Simulation summary

[transition-state theory on RPBE//r²SCAN+rVV10] dimer-reconstructed Si(100)-(2×1) surface with each dimer atom capped by one F, etch step (*Si)2(*SiF)GeF + HF(g) → (*Si)(*SiF)GeF2 + *SiH (HF breaking the Ge-Si back bond; Ge in place of the reacting Si atom), surface unit cell of 1.18 nm² (remark: r2SCAN+rVV10 missed its lab check on barriers): log10 of the reaction rate per free site (s⁻¹) from the gas at 1 Torr and 25 °C = -23.7, log10 of the reaction rate per free site (s⁻¹) from the gas at 1 Torr and 250 °C = -12.3, log10 of the reaction rate per free site (s⁻¹) from the gas at 1 Torr and 600 °C = -6.1
[transition-state theory on RPBE//r²SCAN+rVV10] α-cristobalite SiO2(101) with a single-silanol density of 4.9 nm⁻², reaction O-SiH(NMe2)2* + NH2 → O-Si(NMe2)2* + NH3 (hydrogen abstraction by a radical; following O-H* + SiH(NMe2)3 → O-SiH(NMe2)2* + HNMe2; the grafted Si is bonded to one O of the surface), 1.63 nm² surface cell (remark: not checked against measurements; depends by tenths of an eV on whether the radical is hydrogen-bonded; depends on whether the radical takes a hydrogen bond): log10 of the reaction rate per free site (s⁻¹) from the gas phase at 1 Torr and 100 °C = 4.5, log10 of the reaction rate per free site (s⁻¹) from the gas phase at 1 Torr and 200 °C = 4.0, log10 of the reaction rate per free site (s⁻¹) from the gas phase at 1 Torr and 300 °C = 3.7, log10 of the reaction rate per free site (s⁻¹) from the gas phase at 1 Torr and 400 °C = 3.6